Simulation summary

Task: estimate the r2SCAN ΔSCF on r2SCAN+rVV10 geometries result for an O atom (bonded to C and Hf; accepting an H bond from O; one of 4 alike) of intact adsorbed Hf(OiPr)4 on amorphous SiO₂ with 4.1 OH groups/nm² (surface coverage 0.34 nm⁻²) (remark: its lab check passed, but had no case like this; one small patch, and a learned potential made the glass; the surface is metastable, as it has a lower form; at best metastable, as a reacted form is lower).
Answer: binding energy E_b of the oxygen 1s level with respect to the vacuum level of the surface without adsorbates (calibrated to one measured line) 536.34 eV, binding energy offset of the oxygen 1s photoemission peak from the substrate's own peak -1.87 eV, initial-state contribution to the O 1s core-level shift relative to the substrate peak -1.26 eV and screening component of the substrate-referenced oxygen 1s binding-energy shift -0.61 eV

Task: estimate the r2SCAN+rVV10 result for rs-ZnS with 50 cation% Cd (fully relaxed, single Zn₂₄Cd₂₄S₄₈ SQS).
Answer: average Bader charge per Zn atom 0.99 e, average Bader charge per Cd atom 1.00 e and average Bader charge per S atom -1.00 e

Q: What does DD-r2SCAN give for the C(O) defect in α-Al₂O₃ [R3̄c] (spin magnetic moments of 1 and 0 μB in charge states -1 and -2, respectively, metastable in charge state -1) (remark: such values missed their lab check)?
A: The full width at half maximum of the emission band at 0 K for electron capture at charge -1 is 0.77 eV and the FWHM at 0 K of the luminescence from hole capture by a centre of charge -2 is 0.76 eV.

Q: What does rev-vdW-DF2//r2SCAN+rVV10 give for initially bare GaAs(110), after adsorbing 6.7 HBr per nm² (1.35 nm² cell) (remark: a rebuilt layer, which a real surface needn't reach; r2SCAN+rVV10 missed its lab check on level shifts)?
A: The change in vacuum level on surface modification, aligned to the potential in the slab interior is -0.33 eV.

Q: What does transition-state theory with Eckart tunneling on r2SCAN-D4//ωB97X-D3(BJ) give for the gas-phase ligand-exchange reaction Al(CH₃)₂Cl + SnCl₄ → Al(CH₃)Cl₂ + Sn(CH₃)Cl₃ (remark: not checked against measurements; overstated, as the saddle lies below the reactants)?
A: The log10 k_HPL at 100 °C (k in cm³/molecule/s) is -14.4, the log10 k_HPL at 200 °C (k in cm³/molecule/s) is -14.5, the log10 k_HPL at 300 °C (k in cm³/molecule/s) is -14.6 and the log10 k_HPL at 400 °C (k in cm³/molecule/s) is -14.6.

Q: What does r2SCAN+rVV10 give for InMe3 adsorbed on Cu(100), with half a layer of Cl in fourfold hollows (c(2×2)) (intact molecule, surface coverage 0.99 nm^-2)?
A: The net charge of the adsorbed species by Bader partitioning is 0.01 e and the ΔΦ is 0.11 eV.

Q: What does transition-state theory on ωB97M-V//r2SCAN+rVV10 with a CCSD(T) cluster correction give for the etch step (*Si)2(*SiH)Si(OH) + HBr(g) → (*Si)2(*SiH)SiBr + H2O(g) (HBr replacing OH) on silicon (100)-(2×1) whose dimers each hold one OH and one hydrogen, with all OH on the same side of the row (simulation cell with a 1.18 nm² cross-section parallel to the surface) (remark: r2SCAN+rVV10 missed its lab check on barriers; a higher saddle may lie on the way; the saddle covers only a later part of the step; the surface is metastable, as it has a lower form)?
A: The log10 of the pseudo-first-order rate constant in s⁻¹ per free site, from the gas at 1 Torr and 25 °C is -2.8, the log10 of the pseudo-first-order rate constant in s⁻¹ per free site, from the gas at 1 Torr and 250 °C is -0.9, the log10 of the pseudo-first-order rate constant in s⁻¹ per free site, from the gas at 1 Torr and 600 °C is 0.2, the common logarithm of the elementary-step rate constant in s⁻¹ at 25 °C, referenced to the adsorbed state is 2.9, the common logarithm of the elementary-step rate constant in s⁻¹ at 250 °C, referenced to the adsorbed state is 7.1 and the common logarithm of the elementary-step rate constant in s⁻¹ at 600 °C, referenced to the adsorbed state is 9.3.

Task: estimate the harmonic transition-state theory on r2SCAN+rVV10//rev-vdW-DF2 result for the reaction Ir(C2H4)2(acac)* → Ir(C2H4)2* + acac* on Ir(111) precovered with 15.5 Zn per nm² (1.61 nm² cell, acac: acetylacetonate) (remark: the same calculation in rev-vdW-DF2 missed its lab check on clean surfaces' barriers; the barrier may be far too high, as the path may not begin at the reactant's lowest pose; the saddle is mainly another motion than the bond's breaking; may be too fast, as any rise to the separated fragments isn't counted).
Answer: log10 of the forward rate constant in s⁻¹ at 200 °C 9.1, log10 of the forward rate constant in s⁻¹ at 300 °C 9.6, log10 of the forward rate constant in s⁻¹ at 400 °C 10.0 and log10 of the reactive sticking probability at 300 °C -0.3

Task: estimate the r2SCAN meta-GGA result for a Zn atom (bonded to 4 O; 3.37 Å from the defect) at interstitial H (charge -1; as H on metal; nearest metals In at 1.8 Å, Zn at 1.8 Å, Zn at 2.8 Å, Zn at 2.9 Å and Zn at 3.0 Å) in amorphous In-Zn oxide (In:Zn = 1:5) (remark: not checked against measurements; a learned potential made the glass; usually not the lowest form at this charge; without the cell's charged background, about 0.2 eV higher per unit of positive charge; with the core hole its sign may differ).
Answer: initial-state contribution to the Zn 1s binding energy shift from the average over Zn atoms in the defect-free film -0.29 eV and initial-state Zn 1s core-level shift (CLS) from the same atom's binding energy in the pristine structure -0.16 eV

Q: What does HSE06 on r2SCAN geometries give for an O atom (bonded to 2 In and 1 Ga; 2.80 Å from the defect) at an O vacancy (charge +2; the missing O was bonded to 2 Ga and 1 Zn; nearest metals Zn at 2.2 Å, In at 2.5 Å, Ga at 2.7 Å, Ga at 3.0 Å and Zn at 3.2 Å) in amorphous In-Ga-Zn oxide (In:Ga:Zn = 2:3:1) (remark: such values missed their lab check; a learned potential made the glass)?
A: The oxygen-17 quadrupolar coupling C_Q is 6.45 MHz.

Task: estimate the r2SCAN+rVV10 result for a surface Hf atom (bonded to 5 O and N, and to O of the adsorbate; 1.2 Å below the adsorbate-free surface's top heavy atom) beside intact adsorbed iPrOH on aminated monoclinic HfO2(001), with 3.8 bridging NH2 and 3.8 bridging OH per nm² (coverage 0.95 per nm²) (remark: the surface is metastable, as it has a lower form).
Answer: length of the shortest hafnium–oxygen bond 1.99 Å, Hf-O bond length (max) 2.24 Å, internuclear distance of the hafnium-nitrogen bond 2.21 Å and surface–adsorbate Hf–O bond length 2.38 Å

Q: What does optB88-vdW on rev-vdW-DF2 geometries give for an ordered monolayer of the carboxylic acid C13H23F3O2 (R-COOH → RCOO* + ½ H2, R = 12,12,12-trifluorododecyl) on bare (110) surface of NiAl (grafting density 3.46 molecules/nm², 2 per simulation cell) (remark: not checked against measurements)?
A: The grafting energy per molecule from the vapour onto the ungrafted surface (favourable when negative) is -3.02 eV.